Within MACE-MPA-0 (machine-learned potential), K2ZrTaO6 (Fm-3m) is found to have an isotropic aggregate VP of 6.745 km s⁻¹, an isotropic aggregate VS of 3.757 km s⁻¹ and a θD from the mean sound velocity of 514.8 K. CuNi3S4 (P-43m, cubic) was studied in PET-OMat-S (machine-learned potential), where its isotropic aggregate VP equals 3.766 km s⁻¹, its isotropic aggregate VS equals 2.036 km s⁻¹ and its θD from the mean sound velocity equals 267.1 K. Within WC, antiperovskite Sr3SnO (Pm-3m, cubic) is found to have an isotropic aggregate VP of 4.507 km s⁻¹, an isotropic aggregate VS of 2.797 km s⁻¹ and a θD from the mean sound velocity of 308.5 K. MnCoB2 (Pmc21, orthorhombic) (at 6 GPa) was studied in DFT (r2SCAN), where its isotropic aggregate VP equals 8.449 km s⁻¹, its isotropic aggregate VS equals 4.829 km s⁻¹ and its θD from the mean sound velocity equals 803.9 K. In4SiS3 (P2/c, monoclinic) was studied in DFT (PBEsol), where its isotropic aggregate VP equals 4.357 km s⁻¹, its isotropic aggregate VS equals 2.355 km s⁻¹ and its θD from the mean sound velocity equals 281.6 K. Within PET-OMat-S (machine-learned potential), YAuPd4 (F-43m) is found to have an isotropic aggregate VP of 4.205 km s⁻¹, an isotropic aggregate VS of 2.101 km s⁻¹ and a θD from the mean sound velocity of 269.0 K. MoZn12 (Im-3) was studied in PET-OMat-S (machine-learned potential), where its isotropic aggregate VP equals 3.595 km s⁻¹, its isotropic aggregate VS equals 1.170 km s⁻¹ and its θD from the mean sound velocity equals 157.9 K. LuNbCo4 (F-43m, cubic) was studied in MACE-MPA-0 (machine-learned potential), where its isotropic aggregate VP equals 4.358 km s⁻¹, its isotropic aggregate VS equals 2.021 km s⁻¹ and its θD from the mean sound velocity equals 282.4 K.